According to mBEEF, BaSrGeAs2 in P21 (remark: doubtful: it includes the strain energy of another functional's geometry) has a mixing energy relative to Ba2GeAs2 and Sr2GeAs2 in the P21/c structure of 7.662 meV/atom.

According to PBEsol+D3(BJ), Ba7SrGe4As8 in P1 has a mixing energy relative to Ba2GeAs2 and Sr2GeAs2 in the P21/c structure of 2.528 meV/atom.